Computed values

r2SCAN+SOC run on Zr6B2CS3 (P-1), neutral S vacancy (site 1 of 2), 36-atom cell finished: near-Fermi-level density of states (DOS, window half-width ≈ 0.4 eV) = 0.312 states/eV per atom
r2SCAN+SOC run on Ga₈N₃P₃Sb₂ (#1), C dopant on a N site (site 3 of 3), site fraction 1/6 finished: near-Fermi-level density of states (DOS, window half-width ≈ 0.4 eV) = 0.064 states/eV per atom
r2SCAN+SOC run on MgY₃Pd₂CuAl₂ (#38), neutral antisite Mg on the Al sublattice, supercell of 36 atoms finished: near-Fermi-level density of states (DOS, window half-width ≈ 0.4 eV) = 0.593 states/eV per atom
PBEsol run on inverse Heusler Mn₂FeGa (#216), (110) surface, t_film = 4.0 Å finished: E_surf = 2.58 J m⁻²